Simulation summary

1. ZrY2O5 in C2/c, monoclinic: GW (G0W0@r2SCAN) computed widest gap near the Fermi level 6.215 eV, computed gap between filled and empty levels 6.215 eV
2. Al3B2P4As in Cm, monoclinic, (010) face, 7.1 Å thick film: GGA-PBEsol electron affinity 4.55 eV
3. MnLi2Br4 in Amm2, orthorhombic: HSE net spin moment of the cell 20 μB, largest spin moment on one atom 4.662 μB
4. Zn3Cd4MgS8 in Cm, monoclinic, Cu-on-Cd substitution (CuCd) (site 3 of 4), 12.5% Cu-doped: vdW-DF-C09 (remark: doubtful: the moment doesn't fit the electron count, so bands are partly filled on this k-mesh) net spin moment of the cell 0.556 μB, largest spin moment on one atom 0.186 μB